With rev-vdW-DF2, we obtain for SiCl4 adsorbed on Si-terminated C54-TiSi2(111) precovered with 3.7 CH3CH(CH3)O per nm² (1.36 nm² cell) (remark: this method missed its lab check on clean surfaces; the surface itself rearranges) an adsorption energy (negative if bound) of -0.50 eV and a change in adsorption energy from the clean surface (positive if weaker) of -0.11 eV.
Calculations on the band of the O-H stretch of hydrogen-bonded OH bonded to two Zr (4 modes per cell) on hydroxylated m-ZrO<sub>2</sub>(001) with 7.5 bridging OH/nm² (A<sub>cell</sub> = 1.1 nm²) with rev-vdW-DF2 yield a mean length of the stretching bonds of 0.989 Å.
Calculations on an O atom (bonded to 2 In and 2 Zn; 3.02 Å from the defect) at an O vacancy with one H 4.6 Å away (charge -1; as H on metal; the missing O was bonded to 3 In and 1 Zn; the metals nearest to the vacant site are In at 1.7 Å, In at 2.3 Å, In at 2.5 Å, In at 2.5 Å and Zn at 3.5 Å) in a-InZnO (In:Zn = 1:1) with DFT (r2SCAN) (remark: such values missed their lab check; a learned potential made the glass; it may ionize in a larger cell; metals trap two of the electrons, and in HSE06 such forms are almost never as stable as charge +1) yield a quadrupole coupling C_Q of ¹⁷O of 6.49 MHz and a field-gradient asymmetry η of 0.34.
With hybrid DFT (HSE06), we obtain for a substitutional Pt dopant in C (Fd-3m) (spin-3/2 center with charge -1 and near-T<sub>d</sub> symmetry) a net spin on all the C atoms of 2.09 electrons and a net spin on all the Pt atoms of 0.91 electrons.
With DFT (r2SCAN), we obtain for a Rh-for-Ti substitution in Al<sub>3</sub>Ti (I4/mmm) (Δμ<sub>i</sub> ≤ 0 and vacancy E<sub>f</sub> ≥ 0 as the only bounds on the rich limits, no limits from other compounds) (remark: not checked against measurements) a solution energy (Ti-rich, Rh from bulk Rh) of -0.11 eV and a solution energy (Al-rich, Rh from bulk Rh) of -1.85 eV.
With r2SCAN+rVV10, we obtain for the band of the C-O stretch of CO bonded to Al (mixed with the C-O stretch of CO bonded to Ru; one mode per cell) at the reacting site after the step Ru(dmbd)(CO)3 → Ru(dmbd)(CO)2* + CO* (dmbd = 2,3-dimethylbutadiene) on bare Al(111) (1.1 nm² cell) (remark: such values missed their lab check in r2SCAN+rVV10; the product may have lower forms) a harmonic wavenumber of 1980 cm-1 and a harmonic wavenumber with D in place of H of 1980 cm-1.
With r2SCAN on r2SCAN+rVV10 geometries, we obtain for a free-standing (001) slab of monoclinic (P21/c) ZrO<sub>2</sub> with 6 cation layers (1 Ti_Zr in a bare 2×1 cell of 54 Å², dopants in the first subsurface cation layer) (remark: the same calculation in r2SCAN+rVV10 missed its lab check) a segregation energy from the film's middle (negative if favorable) of -0.230 eV per Ti.
Calculations on the O_N substitutional at an N dangling-bond site with two Al and one Ga neighbour, near a Si<sub>3</sub>N<sub>4</sub>/polar-face Al<sub>0.25</sub>Ga<sub>0.75</sub>N interface (in the Al<sub>0.25</sub>Ga<sub>0.75</sub>N, 1.0 Å away from interface 2 with Si<sub>3</sub>N<sub>4</sub>, nitrogen face (000-1)) with HISS (remark: one site in one model; not checked against measurements) yield a passivation reaction energy (negative if exothermic) exchanging atoms with O2 molecules and N2 molecules (Fermi level at mid-gap of Al0.25Ga0.75N) of -4.45 eV.
Calculations on a Ga atom (bonded to 4 O; 2.77 Å from the defect) at interstitial H (charge -1; as H on metal; nearest metals Ga at 1.5 Å, Ga at 2.8 Å, Ga at 3.0 Å, Ga at 3.3 Å and In at 3.4 Å) in a-InGaO (In:Ga = 1:2) with LAK on r2SCAN geometries (remark: such values missed their lab check; a learned potential made the glass; usually not the lowest form at this charge) yield a quadrupole coupling C_Q of ⁷¹Ga of 20.1 MHz.
With RPBE on r2SCAN geometries, we obtain for vacancy-mediated In diffusion in NbSi<sub>2</sub> (P6<sub>2</sub>22) (substitutional on the Si site, paired with V_Si) (remark: not checked against measurements; activation energies built on it missed their lab check) a migration barrier (along [001]) of 0.91 eV, a upper bound on the migration barrier (in all three dimensions) of 1.00 eV and a top of the highest hop in which the guest moves (above the lowest guest-vacancy pair) of 0.48 eV.
With hybrid DFT (HSE06), we obtain for substitutional nitrogen (N_O) with additional hydrogen near the a-SiO<sub>2</sub>/a-InGaZnO<sub>4</sub> heterointerface (3.0 Å into the a-InGaZnO<sub>4</sub> from interface 1) (remark: one site in one model; a metastable level; the passivant doesn't stay bonded at the defect; this method missed its lab check) a transition level above valence band of amorphous InGaZnO4 (+1/0) of 1.44 eV.
With r2SCAN+rVV10, we obtain for one H2 molecule in a-In<sub>2</sub>O<sub>3</sub> (at one cell's bottleneck, in a ring of 4 In and 4 O atoms, centred 1.81 Å from the nearest atom of the undisturbed glass, closest contact H to O 1.89 Å, at the transition state) (remark: a learned potential made the glass; bonds of the glass change; for the intact gas, which may also react with the glass) a Bader charge of the molecule of -0.03 e, a bond length in the molecule of 0.756 Å, a largest displacement of an atom of the glass of 0.70 Å and a strain energy of the glass of 0.70 eV.
With binary-encounter-Bethe (BEB) theory on G0W0 levels//ωB97X-D3(BJ), we obtain for gaseous SiCl2I (name: dichloroiodosilyl radical) (remark: not checked against measurements) a total electron-impact ionization cross section at 10 eV of 0.123 Å², a total electron-impact ionization cross section at 12 eV of 0.895 Å², a total electron-impact ionization cross section at 15 eV of 3.20 Å², a total electron-impact ionization cross section at 20 eV of 7.12 Å², a total electron-impact ionization cross section at 30 eV of 11.9 Å² and a total electron-impact ionization cross section at 50 eV of 15.0 Å².
With DFT (r2SCAN), we obtain for an O atom (bonded to 1 Ga and 2 Zn; 3.87 Å from the defect) at an O vacancy holding two H (charge +2; as one H on metal and a hydroxyl; the missing O was bonded to 2 Ga and 1 Zn; nearest metals Ga at 1.7 Å, Ga at 1.9 Å, Zn at 2.3 Å, Zn at 2.7 Å and Ga at 3.4 Å) in a-GaZnO (Ga:Zn = 1:1) (remark: such values missed their lab check; a learned potential made the glass) a quadrupole coupling C_Q of ¹⁷O of 5.16 MHz and a field-gradient asymmetry η of 0.43.
Calculations on CH2C(O)CHCCH adsorbed on Al/Ir-terminated IrAl(110) precovered with 11.7 Al per nm² (1.02 nm² cell) with r2SCAN+rVV10//rev-vdW-DF2 (remark: the same calculation in rev-vdW-DF2 missed its lab check on clean surfaces; the surface itself rearranges) yield a formation energy (against CH4(g), H2O(g) and H2(g)) of 4.90 eV and a change in adsorption energy from the clean surface (positive if weaker) of -0.65 eV.
Calculations on a Zn atom (bonded to 2 O of the surface) of the adsorbed product of the step O-H* + O-ZnEt* → (O)2Zn* + C2H6 (earlier: ZnEt2 binds at O-H and loses Et as C2H6) on hydroxylated m-HfO<sub>2</sub>(-111) with terminal and bridging OH coverages of 2.3 and 2.3 nm⁻² (at a coverage of 0.76/nm²) with r2SCAN ΔSCF on r2SCAN+rVV10 geometries (remark: its lab check passed, but had no case like this; its calibration, in a metal, may not carry over; the product may have lower forms) yield a core-level Zn 2p3/2 binding energy (from the vacuum level of the adsorbate-free surface, calibrated to one measured line) of 1027.99 eV.